Calculated properties

Ag2CTi2 (R-3m) was studied in DFT-r2SCAN, where its heat of formation equals -0.43 eV/atom.
Within DFT-r2SCAN, Hf4N3Sn2 (R-3m) is found to have a heat of formation of -1.27 eV/atom.
O28Ta3TcThY11 (P2) was studied in DFT-r2SCAN, where its incompressibility equals 158 GPa.
In2Na2O5Sr (C2/m) was studied in DFT-r2SCAN, where its mean atomic volume equals 13.4 Å³/atom.
Bi2InO12ScSr4 (P-1) (against: water) was studied in G0W0@r2SCAN, where its calculated G₀W₀ quasiparticle band gap equals 3.33 eV.
nickel(II) pyrovanadate (Ni2V2O7) (P21/c) was studied in r2SCAN+U, where its mass density equals 4.40 g/cc and its energy above the lowest-energy combination of other phases equals -5 meV atom⁻¹.
Within DFT-r2SCAN, MgPt3 (P63/mmc) is found to have an incompressibility of 202 GPa.
Within DFT-r2SCAN, ordered Ga0.5Al0.5Sb (01-15) (R3m) (remark: may be polar) is found to have a surface energy of 0.78 J/m².
calcium monotelluride (CaTe) (P63/mmc) was studied in r2SCAN+rVV10, where its effective mass of electrons equals 0.50 m0.
Within DFT-r2SCAN, ordered Sc3In0.5Ga0.5 (110) (Fm-3m) is found to have a surface energy of 1.35 J/m².
silicon(IV) oxide (SiO2) (C2/m) was studied in DFT-HSE06, where its calculated E_gap equals 7.15 eV. When SiO2 (phase not stated) is measured, the band gap is 9.0 eV (indirect).
IrMgNi (Imma) was studied in DFT-PBEsol, where its magnetization M equals 0.00 μB/atom.
Within DFT-r2SCAN, BaSrZrO4 (P-421m) is found to have a heat of formation of -3.40 eV/atom.
B8 magnesium telluride (11-24) was studied in DFT-r2SCAN, where its VBM depth below vacuum equals 5.28 eV.
rocksalt magnesium selenide was studied in DFT (LDA), where its magnetization M equals 0.00 μB/atom.
Within DFT-r2SCAN, ErGa2Pt5 (I4/mmm) is found to have a shear elastic modulus of 68 GPa and an elastic modulus of 183 GPa.